First-principles data

Cd5SeTe4 in I-4m2 by PET-OMat-S (machine-learned potential) -> lowest ω_opt(Γ) (< 0 if imaginary) 29.78 cm⁻¹, average κL at 300 K 4.227 W m⁻¹ K⁻¹, phonon thermal conductivity κph in the plane normal to c at 300 K 4.537 W m⁻¹ K⁻¹, average κL at 300 K (isotopically pure) 4.272 W m⁻¹ K⁻¹
Ti3MoAl2 in P-3m1 by EAM (force field) -> lowest ω_opt(Γ) (< 0 if imaginary) 100.9 cm⁻¹